Calculated properties

The band of the skeletal bend at C bonded to O, two Ru and W (the 2nd highest in wavenumber of 3 such; one mode per cell) at the reacting site before the step W(CO)5* → W(CO)4* + CO* (earlier: W(CO)6 dissociates at its bond to CO) on bare Ru(0001) (1.0 nm² cell) was studied in GGA-PBEsol (remark: such values missed their lab check in r2SCAN+rVV10), where its harmonic wavenumber equals 389 cm-1.
Within RPBE//r2SCAN+rVV10, the reaction O-H* + (O)2Ta(NtBu)(NEt2)* → (O)3Ta(NtBu)* + HNEt2 (later ligand exchange; following O-H* + Ta(NtBu)(NEt2)3 → O-Ta(NtBu)(NEt2)2* + HNEt2 and then O-H* + O-Ta(NtBu)(NEt2)2* → (O)2Ta(NtBu)(NEt2)* + HNEt2; the grafted Ta is bonded to two O and one OH of the surface) on hydroxylated α-Al2O3(0001), with 15.3 bridging OH per nm² (1.37 nm² cell) (remark: not checked against measurements) is found to have a reaction energy (to the separated products) of -0.96 eV, a reaction energy (to the adsorbed products, before desorption) of -0.43 eV and a desorption energy of the gaseous product of -0.53 eV.
Within r2SCAN+rVV10, the 8-formula-unit perovskite SrZrO₃ cell containing 1 N and 1 F in place of O atoms (lowest arrangement found, stress-free, space group P1) (remark: not checked against measurements) is found to have an effective coordination number of Zr of 5.9, a largest displacement of Zr from its ideal site of 0.15 Å, a largest displacement of O from its ideal site of 0.53 Å, a largest displacement of N from its ideal site of 0.49 Å and a largest displacement of F from its ideal site of 0.52 Å.
An O atom (bonded to 2 In, 1 Ga and 1 Zn; 3.05 Å from the defect) at an O vacancy with one H 2.1 Å away (charge -1; as H on metal; the missing O was bonded to 2 Ga and 1 Zn; the metals nearest to the vacant site are Ga at 1.4 Å, Ga at 1.4 Å, Zn at 1.9 Å, Ga at 3.8 Å and In at 3.8 Å) in amorphous InGaZnO4 of low density (5.24 g/cm³) was studied in HSE06 on r2SCAN geometries (remark: such values missed their lab check; a learned potential made the glass; metals trap two of the electrons, and in HSE06 such forms are almost never as stable as charge +1), where its quadrupole coupling C_Q of ¹⁷O equals -2.77 MHz.
Within transition-state theory with Eckart tunneling on CCSD(T)//ωB97X-D3(BJ), the addition reaction MoOCl₃ + HI → Mo(OH)Cl₃I in the gas phase (remark: not checked against measurements; may be far slower at low pressure; its basis overbinds saddles with such heavy atoms, so the barrier is probably too low) is found to have a log10 of the rate constant in cm³ molecule⁻¹ s⁻¹ (100 °C, high-pressure limit) of -21.5, a log10 of the rate constant in cm³ molecule⁻¹ s⁻¹ (200 °C, high-pressure limit) of -20.0, a log10 of the rate constant in cm³ molecule⁻¹ s⁻¹ (300 °C, high-pressure limit) of -19.0 and a log10 of the rate constant in cm³ molecule⁻¹ s⁻¹ (400 °C, high-pressure limit) of -18.2.
Cl on the Sc site at the metastable Al₃Sc(111)‖N-terminated wurtzite AlN(0001̄) coincidence interface (one solute atom per 1.16 nm², matched at 4:13 surface cells, rotated by 13.9°, AlN strained by 3.2% and 3.2%) was studied in RPBE (remark: the same calculation in r2SCAN missed its lab check; an idealized interface, with no sites tried inside the AlN; the clean interface may be only metastable; the conductor would break within itself first; the fracture surfaces are metastable; includes a transfer of charge that parted faces wouldn't have), where its Rice-Wang change in the work of separation per solute atom (negative if embrittling) (solute on the AlN fracture surface) equals -0.51 eV.
Within DD-RSH-CAM, C on S's site in Zn4SeS3 (P-43m) (an ordered alloy) (remark: a further charge may be stable) is found to have a lowest stable charge of -2 e.
zinc blende GaN with Be on 12.5% of the cation sites and Ti on 12.5% of the cation sites (stress-free, one quasi-random Ga36Be6Ti6N48 cell) was studied in HSE06 on r2SCAN+rVV10 geometries (remark: this method missed its lab check), where its computed band gap (counting any defect levels) equals 3.28 eV.
Within G0W0@ωB97X-D3(BJ)//ωB97X-D3(BJ), gaseous PdCp (name: (cyclopentadienyl)palladium) (remark: not checked against measurements; a structure keeps a stray imaginary mode) is found to have a binding energy of occupied level 1 (counted from the highest, with levels of like energy grouped) of 6.8 eV, a binding energy of occupied level 2 (counted from the highest, with levels of like energy grouped) of 7.1 eV, a binding energy of occupied level 3 (counted from the highest, with levels of like energy grouped) of 7.2 eV, a binding energy of occupied level 4 (counted from the highest, with levels of like energy grouped) of 8.7 eV, a binding energy of occupied level 5 (counted from the highest, with levels of like energy grouped) of 9.0 eV and a binding energy of occupied level 6 (counted from the highest, with levels of like energy grouped) of 9.2 eV.
TaF₅ adsorbate on a bare m-ZrO₂(1̄11) slab (coverage 0.75 per nm², intact) was studied in r2SCAN+rVV10, where its net Bader charge on the adsorbate equals -0.27 e and its vacuum level shift on adsorption equals 0.74 eV.
Within rev-vdW-DF2, the reaction MoO2(acac)2* → MoO(acac)2* + O* on Mo(110) precovered with 4.6 H per nm² (1.75 nm² cell, acac: acetylacetonate) is found to have a Mo-O distance in the transition state (breaking bond) of 2.91 Å, a magnitude of the transition state's imaginary frequency (rigid slab) of 139 cm-1, a net Bader charge on the adsorbate in the transition state of -2.60 e and a zero-point correction to the forward barrier of -0.03 eV.
a single oxygen vacancy with an added NH unit near the amorphous Al₂O₃/amorphous InGaZnO₄ heterointerface (6.4 Å into the amorphous InGaZnO4 from interface 1) was studied in r²SCAN (remark: one site in one model; shallow levels aren't counted; the passivant doesn't stay bonded at the defect; the defect moves or rebonds away from this site; includes a wider rearrangement of the stack; a more oxidized form may be more stable; its depth differs with its charge), where its stable charge with the Fermi level at the VBM of amorphous InGaZnO4 equals 6 e.
Within HSE06 (relaxed in HSE06) + transition-state theory with r2SCAN prefactors, F_O in amorphous In-Ga-Zn-O (In:Ga:Zn = 2:1:1) (mean over sites) (remark: a learned potential made the glass; not checked against measurements; a lower hop is often missed; one hop doesn't show how mobile it is) is found to have a log10 of the lowest-barrier hop's rate per second (charge +1, F moves to another place, at 100 °C) of -11.6, a log10 of the lowest-barrier hop's rate per second (charge +1, F moves to another place, at 250 °C) of -4.4 and a log10 of the lowest-barrier hop's rate per second (charge +1, F moves to another place, at 400 °C) of -0.4.
Al/W(110) (single adatom, 1.5% biaxial tensile strain) was studied in r2SCAN+rVV10 (remark: this method missed its lab check on metal adatoms), where its adsorption energy from the free atom (negative if bound) equals -4.457 eV.
Within LAK ΔSCF on r2SCAN geometries, an O atom (neighbours Ga at 1.90 Å (which has 4 O), Zn at 1.97 Å (4 O), Zn at 2.03 Å (3 O), In at 2.17 Å (5 O); 2.61 Å from the defect) at an O vacancy (charge 0; the missing O was bonded to 1 Ga and 3 Zn; nearest metals Ga at 1.6 Å, Zn at 1.7 Å, Zn at 1.8 Å, Zn at 2.7 Å and Zn at 3.0 Å) in amorphous In-Ga-Zn oxide (In:Ga:Zn = 1:3:6) (remark: not checked against measurements; a learned potential made the glass) is found to have a core-level O 1s binding-energy shift (relative to its element's mean in the defect-free film) of 0.80 eV.
the reactant complex of the gas-phase ligand exchange ZrHCl3 + AlH3 → ZrH2Cl2 + AlH2Cl (singlet) was studied in ωB97M-V//ωB97X-D3(BJ) (remark: not checked against measurements), where its enthalpy at 298 K relative to the separated reactants equals -149.5 kJ/mol.